Simulation summary

elementary step HI* → H* + I* on O/Mo(110) (O precoverage 10.7 nm⁻²), periodic surface cell of 1.12 square nanometres | r²SCAN+rVV10//rev-vdW-DF2 (remark: the same calculation in rev-vdW-DF2 missed its lab check on clean surfaces' barriers; the layer has a lower arrangement that the search missed; any barrier to entering the layer is left out; the saddle is mainly another motion than the bond's breaking) | saddle-point energy with respect to the gaseous reactant -0.62 eV
surface reaction N₂H₄* → NH₂NH* + H* over Ru(0001) in the presence of 1.9 adsorbed acac groups per nm², 1.59 nm² cell, acac: acetylacetonate | RPBE//rev-vdW-DF2 (remark: the barrier may be far too high, as the path may not begin at the reactant's lowest pose; any barrier to entering the layer is left out) | saddle-point energy with respect to the gaseous reactant 0.50 eV
the reaction SiH2F2* → SiH2F* + F* on Rh(211) | RPBE//rev-vdW-DF2 (remark: it probably has a faster way to split; only an estimate, as no saddle converged; a reactant or product has no intact minimum) | saddle-point energy with respect to the gaseous reactant -0.13 eV